Simulation summary

Compound; Space group; System; Theory; Result
K5AuP2; P63/mmc, #194; Cs-for-K substitution (next to 7 K and 4 P), substitution level 1/30; hybrid DFT (HSE06); "lattice constant a 5.682 Å; lattice constant c 18.88 Å; mean distance from the doped site to its 11 nearest neighbours 3.740 Å; change in volume per atom 0.879 %"
Pd8AuZn2; Immm, #71; Ni-for-Zn substitution, substitution level 1/6; DFT (PBEsol); "lattice constant a 4.034 Å; lattice constant b 6.842 Å; lattice constant c 11.86 Å; mean distance from the doped site to its 10 nearest neighbours 2.593 Å; change in volume per atom -0.360 %"